First-principles data

AlN(0001), with NH2 on three in four of the top Al atoms and NH3 on the rest, carrying the product of N-H* + MoCp2H2 → N-MoH2(C5H5)* + CpH, reaction MoH2(C5H5)* + H2 → MoH3* + CpH, 1.00 nm² supercell; r²SCAN+rVV10 (remark: the polar slab has an unscreened field; the precursor's own reaction is doubtful); bond distance of the new Mo-H bond in the final state: 1.75 Å
bare W(110) surface, reaction WOCl4 → WOCl3* + Cl* at a full inhibitor layer of butanethiol (bound by BuSH → C4H9S* + ½ H2; 6.1 per nm²), 10 Pa gas pressure, 1.48 nm² cell; transition-state theory on r²SCAN+rVV10 (remark: not checked against measurements; from a constrained structure, not a true saddle; the inhibitors move aside, over an unknown barrier; the top may be a constrained point on the way into the layer; the top of the way in, as none of the reaction's own was located; with estimated vibrations); log10 of the rate constant of the reverse reaction in s⁻¹ at 400 °C: -5.6; log10 of the reaction probability per impingement at T = 400 °C: -20.4
bare Ru(101̄0) surface, HfCl4 adsorbed on a full inhibitor layer of aniline (bound by aniline → C6H6N* + ½ H2; 3.3 per nm²), less one molecule per cell,, 0.92 nm² supercell; rev-vdW-DF2//r²SCAN+rVV10 (remark: not checked against measurements; its electronic state is in doubt; r2SCAN+rVV10's magnetism here may be an artefact); molecular adsorption energy, E(surface + molecule) − E(surface) − E(molecule): -1.43 eV
dried non-crystalline SiO₂ featuring exposed, strained Si sites and free OH groups at an areal density of 1.4 nm⁻², tetrakis(dimethylamido)hafnium adsorbed on a full inhibitor layer of aniline (bound by aniline → C6H6N* + H*; 1.4 per nm²), 10 Pa gas pressure, 1.45 nm² cell; transition-state theory on ωB97M-V//r²SCAN+rVV10 (remark: not checked against measurements; one patch of a glass that a learned potential made; the slab has a lower form; with estimated vibrations); log10 of the equilibrium site occupancy (fraction of sites) by the intact molecule at 250 °C, neglecting reactions: -0.1